At the DFT-PBEsol level, a neutral Zr vacancy defect (VZr) in CoZrScSi₂ (C2/m) (simulation box of 30 atoms) shows a density of states within about 0.4 eV of the Fermi level of 0.631 states/eV per atom. At the r2SCAN+D3(BJ)-ATM level, a neutral Cu vacancy defect (VCu) (next to 4 Cu and 6 Sn) in Sn₄Cu₅Au (P1) (30-atom supercell, referenced to the pure elements) shows a formation energy of 0.2 eV. According to PBEsol+DMFT, a neutral Br vacancy (site 3 of 3) in Li2TlMnBr6 (P-1) (30-atom cell) has a largest lasting moment of a d shell in the paramagnet of 4.834 μB and a largest instantaneous moment of a d shell of 4.850 μB. According to DFT-PBEsol, the (101) face of AlCu₄Y₅ (P4/mmm) (10.1 Å thick layer) has a work function of 3.5 eV.